Formula	Space group	Theory	Onset of direct absorption at 1 per μm [eV]	Calculated onset above band gap [eV]	Onset of direct absorption at 10 per μm [eV]	Direct absorption at 589 nm [per μm]	Efficiency of an ideal solar cell 0.5 μm thick by direct absorption [%]
Rb2NaLiTe2	Ibam	r2SCAN+rVV10 shifted to the HSE06 gap	3.06	0.08	3.83	0.00	3.8